DFT results

With GGA-PBE, we obtain for the (0001) surface plane of beta-Ge3N4 [P6_3/m, hexagonal] (7.8 Å thick layer) a mean NN distance of 1.813 Å, an extent of the slab's atomic coordinates along the surface normal of 6.899 Å and a smallest interatomic separation of 1.740 Å.
Calculations on the (100) surface of SnSiGe2 [C2/m] (6.8 Å film, hydrogen-capped) with GGA-PBE yield a surface energy γ relative to the bulk crystal and gas-phase H2 of 0.249 J m⁻².
Calculations on the (1 0 0) surface plane of GeIrPtSi [Pmn2_1, orthorhombic] (5.4 Å thick layer) with PET-OMAD-S (machine-learned potential) yield a specific surface energy of 1.81 J m⁻².
With DFT-LDA, we obtain for O4SiTi [Cmmm, orthorhombic] a theoretical lowest direct bandgap of 0.960 eV.
With HSE, we obtain for Au replacing Cd in a sheet of Br2Cd (1 of 12 replaced) a theoretical widest gap in the density of states around EF of 2.010 eV, a theoretical gap between the highest occupied and lowest unoccupied levels of 1.552 eV, a cell spin magnetic moment of 1 μB and a maximum local spin moment of 0.401 μB.
With GGA-PBEsol, we obtain for a neutral Mg-on-Cd antisite in Mg2CdZnO4 [P3m1] (32-atom cell, from the pure elements) a defect formation energy of -3.46 eV.
With r2SCAN+rVV10, we obtain for a nanosheet of alpha-BrNTi [Pmmn, orthorhombic] (thickness of 2 layers) a CBM depth below vacuum of 5.68 eV.
Experimentally, Te (P3121) has a vacancy formation energy of 0.8 eV (single crystal, approximate, from quenched-in acceptor concentration attributed to vacancies, quenching). Calculations on a neutral single vacancy in trigonal Te (27-atom supercell, referenced to the pure elements) with PET-MAD-S 1.6+D3(BJ) (machine-learned potential) yield a defect formation energy of 0.91 eV.
With GGA-PBEsol, we obtain for GaIn2P3 [P3m1, trigonal] a length of lattice vector a of 4.053 Å, a unit-cell parameter c of 9.958 Å, a crystal density of 4.599 g cm⁻³, a mean NN distance of 2.447 Å and a smallest interatomic separation of 2.351 Å.
Calculations on C4Ta3Zr [Pm-3m, cubic] with GGA-PBEsol yield a bulk elastic modulus of 317 GPa.
Calculations on a neutral P vacancy in Ca3Cl3P [Pm-3m, cubic] (28-atom supercell, referenced to the pure elements) with GGA-PBE yield a defect formation energy of 4.29 eV.
With SevenNet-0 (machine-learned potential), we obtain for the (1 1 0) surface plane of AuNi2Sn [Fm-3m, cubic] (6.5 Å thick layer) a specific surface energy of 1.00 J m⁻².
Experimentally, bulk Al2O3 (phase not stated) has a band gap of 8.8 eV (approximate). With GGA-PBE, we obtain for the (11-20) surface plane of Al2O3 [R-3, rhombohedral] (9.6 Å thick layer) a theoretical E_gap of 3.73 eV.
In experiments on unstrained Cu2S4SnZn (kesterite, I-4), a = 5.43, c = 10.845 Å (300 K). Calculations on kesterite Cu2S4SnZn (ε_biaxial = +2%, strain plane (001)) with GGA-PBEsol yield a length of lattice vector a of 5.490 Å and a unit-cell parameter c of 10.46 Å.
With GGA-PBE, we obtain for epsilon-Au3In an electronic density of states near the Fermi level (within about 0.2 eV) of 0.311 states/eV per atom.
With GGA-PBE, we obtain for the (100) surface of TiW4 [C2/m] (19.2 Å film) (remark: doubtful: it includes the strain energy of another functional's geometry) a specific surface energy of 3.43 J m⁻².